Computed values

Crystal; Space group; Method; Calculated VBM–CBM gap [eV]
monoclinic PbZn4S3Se2; C2/m, monoclinic; r²SCAN; 0.31